Calculated properties

ordered LiCdP$_{0.5}$Sb$_{0.5}$ in R3m, rhombohedral, neutral Cd self-interstitial, 24-atom host supercell, chemical potentials taken from the elemental phases
functional: GGA-PBEsol
energy of formation: 1.80 eV

Zr10NiSnSb4 in C2, neutral Ni-on-Zr antisite (6-fold site), 32-atom cell, from the pure elements
functional: r2SCAN+rVV10
energy of formation: 1.53 eV

In$_5$N$_2$P$_3$ in Cm, monoclinic, neutral P vacancy (site 3 of 3), 30-atom host supercell, chemical potentials taken from the elemental phases
functional: r2SCAN+D3(BJ)-ATM
energy of formation: 2.20 eV

ordered ScIn$_{0.5}$Ga$_{0.5}$O$_3$ in R3, rhombohedral, neutral In vacancy, 40-atom host supercell, chemical potentials taken from the elemental phases
functional: r²SCAN
energy of formation: 8.26 eV

LiSb$_3$O$_8$ in P2$_1$/c, monoclinic, neutral O self-interstitial, 48-atom host supercell, chemical potentials taken from the elemental phases
functional: r²SCAN
energy of formation: 2.45 eV

Fe4RhPt in F-43m, neutral Rh vacancy, 24-atom cell, from the pure elements
functional: HSE
remark: doubtful: it includes the strain energy of another functional's geometry
energy of formation: 2.57 eV

rock salt lead polonide, neutral Pb-on-Po antisite, supercell size: 32 atoms, chemical potential limit: Po-rich
functional: r2SCAN+rVV10
energy of formation: 2.61 eV

CoGa$_5$ in I4/mcm, tetragonal, neutral interstitial B, supercell size: 24 atoms, chemical potential limit: Co-rich
functional: PET-OMat-S (machine-learned potential)
energy of formation: 1.65 eV